First-principles data

formula  case  theory  remark  hydrogen binding energy with respect to interstitial H 5.8 Å into amorphous Al2O3 (positive = bound), Fermi level at the valence-band maximum of amorphous In3GaZn2O8 [eV]  binding energy (positive if bound) relative to interstitial H 5.8 Å into the amorphous Al2O3, Fermi level at the CBM of amorphous In3GaZn2O8 [eV]
defect complex of an oxygen vacancy and an added hydrogen atom near the a-Al2O3/a-In3GaZn2O8 heterointerface  1.3 Å into the amorphous Al2O3 from interface 1  r2SCAN  one site in one model; a nearby site is lower; a lower state of another sort isn't counted; a lower structure may be missing; the passivant doesn't stay bonded at the defect; includes a wider rearrangement of the stack; its depth differs with its charge; not checked against measurements  1.23  1.23